First-principles data

| Compound | System | Method | Remark | Gibbs energy of the product complex relative to the separated reactants (25 °C) [kJ/mol] |
|---|---|---|---|---|
| aqueous cleavage of the Si-O bond of SiF-O at a corner of the prism Si6O9, on the edge between its two triangles, whose other corners bear H (a cluster model of SiO2) by acid hydrolysis with H3O⁺ | 1 M etchant, 3 more waters treated explicitly, associative channel | ωB97M-V/SMD//B3LYP-D4 | this method missed its lab check; probably too high, as the hydronium must stay beside the bond | 41.3 |
| splitting of the silicon model compound Si(SiH₃)(OH)₂-SiH₃ at the Si-Si bond by the F⁻ anion in water | 1 M etchant, 2 more waters treated explicitly, associative channel | LC-ωPBE-D3(BJ)/SMD//B3LYP-D4 | this method missed its lab check | -73.3 |
| the aqueous cleavage of the Ge-Ge bond of Ge(GeH3)(OH)F-GeH3 (a cluster model of germanium) by F⁻ | 3 further explicit waters, etchant at 1 mol/L, associative path | LC-ωPBE-D3(BJ)/SMD//B3LYP-D4 | this method missed its lab check | 8.2 |
| the aqueous cleavage of the Ge-O bond of GeF3-OSi(OH)3 (a cluster model of a silicate of Ge) by HF | 3 further explicit waters, etchant at 1 mol/L, associative path | ωB97M-V/C-PCM//B3LYP-D4 | this method missed its lab check | -36.7 |
| the aqueous cleavage of the B-O bond of B(OH)2-OSi(OH)3 (a cluster model of borosilicate glass) by HF | 6 further explicit waters, etchant at 1 mol/L, associative path | ωB97M-V/SMD//B3LYP-D4 | this method missed its lab check | 13.7 |
| Si–O bond cleavage in Si(OH)₃-OSn(OH)₃ (tin silicate cluster model) by HF in aqueous solution | 1 M etchant, 3 more waters treated explicitly, associative channel | PBE0-D3(BJ)/SMD//B3LYP-D4 | this method missed its lab check; includes the metal's uptake of water; the metal may hold too few waters; forms with a further bridge, which can be much lower, were left out | -34.9 |
| aqueous Si(OH)₂F-OSiH₃ + HF reaction (Si–O cleavage, SiO₂ cluster model) | 1 M etchant, 2 more waters treated explicitly, associative channel | ωB97M-V/SMD//B3LYP-D4 | this method missed its lab check | 13.1 |
| In–O bond rupture upon OH⁻ attack on the In-silicate model compound In(OH)₂(H₂O)-OSi(OH)₃ in aqueous media | 3 more waters included explicitly, 1 mol dm⁻³ etchant, proceeds by hydrolysis | r2SCAN-D4/SMD//B3LYP-D4 | this method missed its lab check; includes the metal's uptake of water; the metal may hold too few waters; forms with a further bridge, which can be much lower, were left out | -61.2 |
| the aqueous cleavage of the Si-O bond of Si(CH3)2(OH)-OH (a cluster model of a low-k organosilicate) by water | 3 further explicit waters, in pure water, associative path | ωB97M-V/SMD//B3LYP-D4 | this method missed its lab check | 12.7 |
| the aqueous cleavage of the Si-N bond of Si(OSiH3)2(NH2)-NHSiH3 (a cluster model of silicon oxynitride) by H3PO4 with H3O⁺ | 3 further explicit waters, etchant at 1 mol/L, its parts already together, associative path | ωB97M-V/SMD//B3LYP-D4 | this method missed its lab check | -53.6 |
| aqueous-phase scission of the silicon–oxygen bond in Si(OSiH₃)F₂-OSiH₃ (a molecular model for SiO₂) by the HF₂⁻ ion | 1 additional explicit water molecule(s), etchant 1 mol/L, associative pathway | PBE0-D3(BJ)/SMD//B3LYP-D4 | this method missed its lab check; with so few waters the separated reactants lie too high, so the etchant seems too reactive | -3.5 |
| cleavage of the Si–Si bond in the Si cluster model SiH(SiH₃)₂-SiH₃ by aqueous HF₂⁻ | 1 M etchant, 2 more waters treated explicitly, associative channel | PBE0-D3(BJ)/SMD//B3LYP-D4 | this method missed its lab check | -22.7 |
| aqueous WO₂(OH)-OWO₂OH + HF reaction (W–O cleavage, WO₃ cluster model) | explicit solvation by 6 further H2O, 1 mol dm⁻³ etchant, mechanism in which the metal first coordinates the new ligand | PBE0-D3(BJ)/SMD//B3LYP-D4 | this method missed its lab check; includes the metal's uptake of water; the metal may hold too few waters; forms with a further bridge, which can be much lower, were left out | -34.7 |
| breaking of the Sc-O bond by HCl(aq) in scandium silicate modeled as the cluster Sc(OH)₂(H₂O)-OSi(OH)₃ | pathway with the new ligand coordinating to the metal first, 3 additional explicit waters, preformed etchant complex at 1 mol/L | ωB97M-V/C-PCM//B3LYP-D4 | this method missed its lab check; includes the metal's uptake of water; the metal may hold too few waters; forms with a further bridge, which can be much lower, were left out | -94.9 |
| Si-Si bond cleavage by aqueous OH⁻ at SiH₂-SiH₂ in the SiH₂(SiH₂)₄ ring cluster model of amorphous silicon | 1 M etchant, 3 more waters treated explicitly, associative channel | PBE0-D3(BJ)/SMD//B3LYP-D4 | this method missed its lab check | -63.4 |
| aqueous SiF₃-OSi(OH)₃ + H₃PO₄ reaction (Si–O cleavage, SiO₂ cluster model) | 1 additional explicit water molecule(s), etchant 1 mol/L, associative pathway | ωB97M-V/SMD//B3LYP-D4 | this method missed its lab check | 26.2 |